{"formula": "third transition state in the aqueous cleavage of the Si-Sb bond of SiF3-SbH2 (a cluster model of antimony-doped silicon) by HF2⁻", "case": "3 further explicit waters, etchant at 1 mol/L, associative path; at this point: Si-Sb breaks", "xc": "ωB97M-V/SMD//B3LYP-D4", "remark": "the vibrations don't confirm a saddle", "Si–Sb(leaving group) Wiberg bond index": 0.13, "q_IAO(central Si) [e]": 2.05, "charge of the departing Sb atom in the intrinsic atomic orbital basis [e]": -0.50}
{"formula": "the second transition state in the aqueous cleavage of the Si-Sb bond of SiH2(OH)-SbH2 (a cluster model of antimony-doped silicon) by HF with H3O⁺", "case": "3 further explicit waters, etchant at 1 mol/L, its parts already together, associative path; at this point: Si-Sb breaks and H transfer", "xc": "ωB97M-V/SMD//B3LYP-D4", "Si–Sb(leaving group) Wiberg bond index": 0.22, "q_IAO(central Si) [e]": 1.36, "charge of the departing Sb atom in the intrinsic atomic orbital basis [e]": -0.46}